DFT results

| Crystal | Symmetry | System | Functional | Remark | Result |
|---|---|---|---|---|---|
| amorphous indium gallium zinc oxide with an atomic ratio of In:Ga:Zn = 4:1:1 | - | In atom (bonded to 6 O; 2.62 Å from the defect) at interstitial H (charge -1; as a hydroxyl; nearest metals Zn at 2.2 Å, In at 2.4 Å, In at 2.6 Å, Ga at 2.7 Å and Zn at 3.2 Å) | LAK on r2SCAN geometries | such values missed their lab check, which had only other elements; a learned potential made the glass; the structure isn't a minimum in HSE06; metals trap two of the electrons, and in HSE06 such forms are almost never as stable as charge +1; includes a lasting rearrangement of the glass | ¹¹⁵In quadrupole coupling C_Q (eQV_zz/h) -159 MHz |
| LiIr | No. 187 | r2SCAN structure | LAK + Boltzmann transport with a constant mean free path | the same calculation in r2SCAN missed its lab check; so anisotropic that a polycrystal's value can lie far from the mean; numerically unsure, as it hardly conducts in one direction | Hall carrier concentration nH at 295 K (from the magnitude of the mean RH) 5.31 ×10²² cm⁻³ |
| aqueous cleavage of the Si-Si bond of SiH2-SiH2 in the ring SiH2(SiH2)4 (a cluster model of amorphous silicon) by F⁻ | - | 3 further explicit waters, etchant at 1 mol/L, associative path | PBE0-D3(BJ)/SMD//B3LYP-D4 | this method missed its lab check | Gibbs energy change ΔG for forming the prereaction complex from the separated reactants at 25 °C 25.1 kJ mol⁻¹; Gibbs free energy of the first transition state (Si-F bond formation) relative to the separated reactants at 25 °C 60.1 kJ mol⁻¹; relative Gibbs energy of intermediate 1 (adduct, 25 °C, separated reactants = 0) 55.6 kJ mol⁻¹; second-intermediate free energy referenced to the free reactants (bond broken, entering group bonded to the centre, 25 °C) 82.2 kJ mol⁻¹; ΔG(INT3) vs. separated reactants (bond broken, new group on the center, 25 °C) 78.2 kJ mol⁻¹; ΔG‡ of TS4 (H transfer) measured from the separated reactants at 25 °C 88.3 kJ mol⁻¹ |
| SrNiGe | No. 62 | r2SCAN structure, axes b < a < c | r2SCAN + Boltzmann transport with a constant relaxation time | this method missed its lab check on Hall coefficients for a constant mean free path; so anisotropic that a polycrystal's value can lie far from the mean | ordinary Hall effect (OHE) coefficient in a weak a-axis magnetic field at 295 K (negative for electrons) -0.741 ×10⁻¹⁰ m³/C; weak-field ordinary Hall coefficient at 295 K with the magnetic field along the b axis -1.59 ×10⁻¹⁰ m³/C; ordinary weak-field Hall coefficient at 295 K with the field along the c axis (negative for electron-like carriers) -3.66 ×10⁻¹⁰ m³/C; direction-averaged ordinary low-field Hall coefficient RH at 295 K (negative for electrons) -2.00 ×10⁻¹⁰ m³/C |
| β′-AuZn | - | (110) top surface, current in that plane and perpendicular to [001], single crystal with fully diffuse surfaces | r2SCAN + a Boltzmann size-effect model | not checked against measurements; its bulk resistivity comes from a calculation that missed its lab check; the phonons aren't converged; the lattice has imaginary phonons at 295 K in one or more functionals | ρ_film (5 nm, 295 K) 16.6 μΩ-cm; ρ_film (10 nm, 295 K) 13.5 μΩ-cm; ρ_film (20 nm, 295 K) 11.9 μΩ-cm |
| Cu | No. 225 | Zr solute substituting for Cu at the edge dislocation with Burgers vector 1/2⟨110⟩, Burgers vector 1/2⟨110⟩, line along ⟨112⟩, glide plane (111), one defect per 8.7 Å of line | GGA-PBEsol | - | nearest-neighbor distance of Zr at the dislocation core 2.58 Å; Loewdin partial charge of the zirconium atom at the dislocation core -0.49 e; core-centre distance of the minimum-energy site 4.3 Å; excess Voronoi volume of its most stable site in the clean dislocation core 5.9 % |
| SnO2 (P42/mnm) with Br on 2.08% of the O sites (1.1×10²¹ cm⁻³) | - | periodic array of neutral dopants, at the undoped r2SCAN lattice, site symmetry m, no spin-orbit coupling | TASK on r2SCAN geometries | the same calculation in HSE06 missed its lab check; another form is close in energy, and other methods may prefer it | c-axis optical effective mass of the undoped host at the same electron density in the rigid-band approximation 0.366 m_0; in-plane (⊥ c) electron optical mass for the rigid-band host at equal carrier concentration 0.442 m_0 |
| AlN(0001) with 75% of the surface Al atoms bearing NH2 and 25% bearing NH3 | - | reaction N-H* + Mo(NtBu)2(NMe2)2 → N-Mo(NtBu)(NHtBu)(NMe2)2* (Mo(NtBu)2(NMe2)2 = bis(tert-butylimido)bis(dimethylamido)molybdenum), 1.00 nm² cell, gas at 10 Pa | transition-state theory on ωB97M-V//r2SCAN+rVV10 | r2SCAN+rVV10 missed its lab check on sticking probabilities; a lower path may exist; crowded by its periodic images; the polar slab has an unscreened field; the saddle may be that of another motion; with estimated vibrations | decadic logarithm of the rate coefficient in s⁻¹ for reaction out of the adsorbed state at 250 °C -11.4 |